Computed values

formula	method	remark	Em of the S–vacancy complex on Cu sites, ∥ [1-10] [eV]	Em of the S–vacancy complex on Cu sites, ∥ [11-3] [eV]	barrier to sulfur migration by an interstitial or interstitialcy mechanism along [1-10] [eV]	barrier to sulfur migration by an interstitial or interstitialcy mechanism along [11-3] [eV]
S transport along the Σ11 (332)/[1-10] symmetric tilt grain boundary in face-centred cubic Cu	PBEsol	the same calculation in r2SCAN missed its lab check	0.93	1.10	0.65	1.73